derived from the RPA on formation and cohesion (on PBEsol's orbitals) run on FeAs2 (iron diarsenide) in Pnnm finished: compound formation energy per arsenic atom in the random phase approximation = -0.43 eV